Computed values

1. Li$_8$Cu (space group I4/mmm, #139): PBEsol reflectance at 589 nm 90.95 %, refractive index at 589 nm 0.244, extinction coefficient at 589 nm 3.037, refractive index at 193 nm 0.467, extinction coefficient at 193 nm 0.881